## Ca2 In1 Sn1 [P4/mmm, #123]
r²SCAN results
ratio of absorption cross-section to particle volume for a small sphere suspended in water at wavelengths of 400 to 700 nm: 29 μm²/μm³
ratio of absorption cross-section to particle volume for a small sphere suspended in water at wavelengths of 700 to 1350 nm: 4.4 μm²/μm³

## NdRe2 [P63/mmc]
r²SCAN results
ratio of absorption cross-section to particle volume for a small sphere suspended in water at wavelengths of 400 to 700 nm: 12 μm²/μm³
ratio of absorption cross-section to particle volume for a small sphere suspended in water at wavelengths of 700 to 1350 nm: 3.2 μm²/μm³

## Ir1 Ni2 Zn6 [P-3m1, #164]
r²SCAN results
ratio of absorption cross-section to particle volume for a small sphere suspended in water at wavelengths of 400 to 700 nm: 19 μm²/μm³
ratio of absorption cross-section to particle volume for a small sphere suspended in water at wavelengths of 700 to 1350 nm: 5.1 μm²/μm³

## Ca1 Zn1 [Pnma, #62]
r²SCAN results
ratio of absorption cross-section to particle volume for a small sphere suspended in water at wavelengths of 400 to 700 nm: 49 μm²/μm³
ratio of absorption cross-section to particle volume for a small sphere suspended in water at wavelengths of 700 to 1350 nm: 4.0 μm²/μm³

## Au2 Bi2 Pd1 [C2/m, #12]
r²SCAN results
ratio of absorption cross-section to particle volume for a small sphere suspended in water at wavelengths of 400 to 700 nm: 14 μm²/μm³
ratio of absorption cross-section to particle volume for a small sphere suspended in water at wavelengths of 700 to 1350 nm: 3.2 μm²/μm³

## Bi1 In2 Pd9 [P4/mmm, #123]
r²SCAN results
ratio of absorption cross-section to particle volume for a small sphere suspended in water at wavelengths of 400 to 700 nm: 14 μm²/μm³
ratio of absorption cross-section to particle volume for a small sphere suspended in water at wavelengths of 700 to 1350 nm: 3.1 μm²/μm³

## IrPtZnGa [Pmmm]
r²SCAN results
ratio of absorption cross-section to particle volume for a small sphere suspended in water at wavelengths of 400 to 700 nm: 16 μm²/μm³
ratio of absorption cross-section to particle volume for a small sphere suspended in water at wavelengths of 700 to 1350 nm: 6.6 μm²/μm³

## Pt1 Sc2 [Pnma, #62]
r²SCAN results
ratio of absorption cross-section to particle volume for a small sphere suspended in water at wavelengths of 400 to 700 nm: 19 μm²/μm³
ratio of absorption cross-section to particle volume for a small sphere suspended in water at wavelengths of 700 to 1350 nm: 6.4 μm²/μm³